- La2Pt4ZnGa3 (space group #115), neutral lanthanum on the gallium site (La_Ga) (5-fold site), 30-atom supercell, elemental reference states: PET-OMAD-S (machine-learned potential) energy of formation 0.86 eV
- barium hexaboride (space group #221), neutral boron self-interstitial (B_i), supercell size: 28 atoms, chemical potential limit: B-rich: PBEsol energy of formation 3.63 eV
- RbLiCdS2 (space group #119), neutral lithium on the cadmium site (Li_Cd), 25-atom supercell, elemental reference states: PBEsol energy of formation 0.25 eV
- HfNbTi2O8 (space group #21), neutral oxygen self-interstitial (O_i), 36-atom supercell, elemental reference states: HSE06 (remark: doubtful: it includes the strain energy of another functional's geometry) energy of formation -2.04 eV
- InGa2Al3As6 (space group #25), neutral indium on the arsenic site (In_As) (next to 4 Al), 24-atom supercell, elemental reference states: PBEsol (remark: doubtful) energy of formation 3.17 eV
- ordered In0.75Al0.25As0.5Sb0.5 (space group #42), neutral arsenic vacancy (V_As), 32-atom supercell, elemental reference states: PBEsol energy of formation 2.44 eV
- Ir7Zn (space group #225), neutral zinc on the iridium site (Zn_Ir) (next to 12 Ir), supercell size: 32 atoms, chemical potential limit: Ir-rich: PET-OMAD-S (machine-learned potential) energy of formation 0.69 eV
- NaY3SiS7 (space group P63), neutral Na interstitial, 24-atom cell, from the pure elements: PBEsol (remark: doubtful) energy of formation 1.77 eV